Simulation summary

cubic RbLu2Cl6 in #225 by r²SCAN → calculated bandgap energy 0.00 eV